Computed values

r2SCAN predicts that HfTaNbWC4 in Cm (-1% uniaxial strain along [001]) has a length of lattice vector a of 10.52 Å, a b lattice parameter of 3.171 Å, a length of lattice vector c of 5.431 Å, a ρ of 12.72 g/cm³, a mean nearest-neighbour (NN) spacing of 2.204 Å and a shortest Ta–X distance (X in the first shell) of 2.201 Å.
optB88-vdW gives C$_{6}$H$_{10}$Cl$_{4}$N$_{4}$Sn in P$\bar{1}$ (remark: doubtful: it includes the strain energy of another functional's geometry) a ΔE$_{f}$ of -0.31 eV per atom.